{"compound": "(110) Pd₂Se surface", "space_group": "C2/c, monoclinic", "system": "Se-terminated, with Pd beneath", "method": "r2SCAN", "outer atoms move out from slab middle (Se) [Å]": -0.02}
{"compound": "(001) L10 VPt surface", "system": "terminated by half a layer of Pt, with V beneath", "method": "r2SCAN", "outer atoms move out from slab middle (Pt) [Å]": -0.21}
{"compound": "(010) Y₂Ge₃ surface", "space_group": "Immm, orthorhombic", "system": "Ge-terminated, with Y₂Ge beneath", "method": "r2SCAN", "outer atoms move out from slab middle (Ge) [Å]": -0.05}
{"compound": "(100) Sc₆InS₃ surface", "space_group": "P2₁/m, monoclinic", "system": "In-terminated, with Sc beneath", "method": "r2SCAN", "outer atoms move out from slab middle (In) [Å]": -0.18}
{"compound": "(0001) corundum-type indium oxide surface", "system": "In-terminated, with 3 O beneath", "method": "r2SCAN", "outer atoms move out from slab middle (In) [Å]": -0.70}
{"compound": "(013) Lu₂WO₆ surface", "space_group": "P2/c, monoclinic", "system": "terminated by half a layer of O, with O beneath", "method": "r2SCAN", "outer atoms move out from slab middle (O) [Å]": 0.21}
{"compound": "(001) EuCu₂Sn₂ surface", "space_group": "C2/m, monoclinic", "system": "Sn-terminated, with Cu beneath", "method": "r2SCAN", "outer atoms move out from slab middle (Sn) [Å]": -0.23}
{"compound": "Hf2N", "space_group": "Pnnm", "system": "(010) surface, ending in Hf over N", "method": "r2SCAN", "outer atoms move out from slab middle (Hf) [Å]": -0.18}
{"compound": "(100) NbSiAs surface", "space_group": "P4/nmm, tetragonal", "system": "NbSiAs-terminated, with NbSiAs beneath", "method": "r2SCAN", "outer atoms move out from slab middle (Nb) [Å]": -0.16, "outer atoms move out from slab middle (Si) [Å]": -0.02, "outer atoms move out from slab middle (As) [Å]": -0.12}
{"compound": "(111) LaMgZn₂ surface", "space_group": "Fm3̄m, cubic", "system": "terminated by half a layer of Mg, with Zn beneath", "method": "r2SCAN", "outer atoms move out from slab middle (Mg) [Å]": -0.25}
{"compound": "(201̄) La₃Ga₄Al₂ surface", "space_group": "C2/m, monoclinic", "system": "Ga-terminated, with La beneath", "method": "r2SCAN", "outer atoms move out from slab middle (Ga) [Å]": -0.01}
{"compound": "(100) TaFeGe surface", "space_group": "Pnma, orthorhombic", "system": "Ta-terminated, with Fe beneath", "method": "r2SCAN", "outer atoms move out from slab middle (Ta) [Å]": -0.47}
{"compound": "tantalum nitride (TaN)", "space_group": "P6̄2m, hexagonal", "system": "(101̄1) face, N-terminated, with Ta beneath", "method": "r2SCAN", "outer atoms move out from slab middle (N) [Å]": -0.11}
{"compound": "(010) HfZr₅N₆ surface", "space_group": "C2/m, monoclinic", "system": "Zr₂N₂-terminated, with HfZrN₂ beneath", "method": "r2SCAN", "outer atoms move out from slab middle (N) [Å]": -0.09, "outer atoms move out from slab middle (Zr) [Å]": -0.13}
{"compound": "(0001) CsGdS₂ surface", "space_group": "R3̄m, rhombohedral", "system": "terminated by half a layer of Cs, with S beneath", "method": "r2SCAN+rVV10", "outer atoms move out from slab middle (Cs) [Å]": -0.32}
{"compound": "(100) ZrCoSi surface", "space_group": "Pnma, orthorhombic", "system": "terminated by half a layer of Zr, with Co beneath", "method": "r2SCAN", "outer atoms move out from slab middle (Zr) [Å]": -0.25}
{"compound": "(111) double perovskite Ba₂MnMoO₆ surface", "system": "terminated by half a layer of Mn, with BaO₃ beneath", "method": "r2SCAN+U", "outer atoms move out from slab middle (Mn) [Å]": -0.42}
{"compound": "MgSi2B12", "space_group": "Pnma", "system": "(100) surface, ending in Mg over 2 Si", "method": "r2SCAN", "outer atoms move out from slab middle (Mg) [Å]": 0.73}
{"compound": "(001) Ba₇Ca₂Mn₃Cr₂O₂₀ surface", "space_group": "C2/m, monoclinic", "system": "O-terminated, with half a layer of Ba and Cr beneath", "method": "r2SCAN+U", "outer atoms move out from slab middle (O) [Å]": -0.10}
{"compound": "(0001) Zr₆N surface", "space_group": "P3̄1m, trigonal", "system": "terminated by 3 Zr, with N beneath", "method": "r2SCAN", "outer atoms move out from slab middle (Zr) [Å]": -0.03}
{"compound": "(100) EuCuOSe surface", "space_group": "P4/nmm, tetragonal", "system": "EuCuOSe-terminated, with EuCuOSe beneath", "method": "r2SCAN", "outer atoms move out from slab middle (Eu) [Å]": -0.14, "outer atoms move out from slab middle (Cu) [Å]": -0.55, "outer atoms move out from slab middle (O) [Å]": 0.12, "outer atoms move out from slab middle (Se) [Å]": 0.09}
{"compound": "(101̄4) Ba₃Mn₂PtO₉ surface", "space_group": "R3̄m, rhombohedral", "system": "terminated by half a layer of Mn₂O₂, with 2 O beneath", "method": "r2SCAN+U", "outer atoms move out from slab middle (Mn) [Å]": 0.05, "outer atoms move out from slab middle (O) [Å]": 0.43}
{"compound": "(130) Sc₄C₂As surface", "space_group": "Cmcm, orthorhombic", "system": "As-terminated, with Sc beneath", "method": "r2SCAN", "outer atoms move out from slab middle (As) [Å]": 0.13}
{"compound": "SrIrIn2", "space_group": "Cmcm", "system": "(001) surface, ending in In over SrIr", "method": "r2SCAN", "outer atoms move out from slab middle (In) [Å]": -0.07}
{"compound": "Ba2OTe", "space_group": "P4/nmm", "system": "(100) surface, ending in Ba2OTe over Ba2OTe", "method": "r2SCAN+rVV10", "outer atoms move out from slab middle (O) [Å]": -0.10, "outer atoms move out from slab middle (Te) [Å]": -0.12}
{"compound": "(101̄0) In₂Te surface", "space_group": "P3̄m1, trigonal", "system": "In-terminated, with Te beneath", "method": "r2SCAN+rVV10", "outer atoms move out from slab middle (In) [Å]": -0.06}
{"compound": "Ca3In2As4", "space_group": "Pnnm", "system": "(110) surface, ending in As over In, Ca and As", "method": "r2SCAN+rVV10", "outer atoms move out from slab middle (As) [Å]": -0.14}
{"compound": "FeVO4·H2O", "space_group": "P-1", "system": "(001) surface, ending in O over O and FeH2", "method": "r2SCAN+U", "outer atoms move out from slab middle (O) [Å]": -0.14}
{"compound": "Sr2Ir", "space_group": "Fm-3m", "system": "(110) surface, ending in Sr2Ir over Sr2Ir", "method": "r2SCAN", "outer atoms move out from slab middle (Ir) [Å]": -0.21, "outer atoms move out from slab middle (Sr) [Å]": 0.04}
{"compound": "(0001) SrCuP surface", "space_group": "P6₃/mmc, hexagonal", "system": "terminated by half a layer of Sr, with CuP beneath", "method": "r2SCAN", "outer atoms move out from slab middle (Sr) [Å]": -0.30}
{"compound": "tetragonal YOF", "space_group": "P4/nmm", "system": "(100) surface, ending in YOF over YOF", "method": "r2SCAN", "outer atoms move out from slab middle (Y) [Å]": -0.18, "outer atoms move out from slab middle (O) [Å]": 0.04, "outer atoms move out from slab middle (F) [Å]": -0.09}
{"compound": "CaPb2UO6", "space_group": "P21/c", "system": "(010) surface, ending in O over O", "method": "r2SCAN", "outer atoms move out from slab middle (O) [Å]": -0.15}